Simulation summary

## amorphous Ga-Zn-O with Ga:Zn = 1:1, Zn atom (bonded to 5 O at 1.98 to 2.12 Å), non-defective cell, melt-quench realization 4
LAK on r2SCAN geometries results
remark: such values missed their lab check; a learned potential made the glass
electric quadrupole interaction constant C_Q(⁶⁷Zn): 18.5 MHz

## amorphous Ga-Zn-O with Ga:Zn = 1:2, Zn atom (bonded to 5 O at 1.96 to 2.30 Å), non-defective cell, melt-quench realization 3
r2SCAN with semicore states results
remark: such values missed their lab check; a learned potential made the glass
electric quadrupole interaction constant C_Q(⁶⁷Zn): 20.7 MHz

## amorphous In-Zn oxide (In:Zn = 1:3), Zn atom (bonded to 4 O; 3.77 Å from the defect) at an O vacancy holding two H (charge +2; as one H on metal and a hydroxyl; the missing O was bonded to 4 Zn; nearest metals Zn at 1.9 Å, Zn at 1.9 Å, Zn at 2.1 Å, Zn at 3.2 Å and Zn at 3.4 Å)
DFT (r2SCAN) results
remark: such values missed their lab check; a learned potential made the glass; the sign means little, as η is near 1
electric quadrupole interaction constant C_Q(⁶⁷Zn): -10.1 MHz
quadrupole asymmetry parameter η: 0.98

## amorphous In-Zn-O with In:Zn = 1:5, Zn atom (bonded to 4 O; 3.87 Å from the defect) at interstitial H (charge -1; as a hydroxyl; nearest metals Zn at 2.4 Å, Zn at 2.4 Å, Zn at 2.4 Å, Zn at 2.6 Å and Zn at 2.7 Å)
DFT (r2SCAN) results
remark: such values missed their lab check; a learned potential made the glass; metals trap two of the electrons, and in HSE06 such forms are almost never as stable as charge +1; includes a lasting rearrangement of the glass
electric quadrupole interaction constant C_Q(⁶⁷Zn): 20.9 MHz
quadrupole asymmetry parameter η: 0.46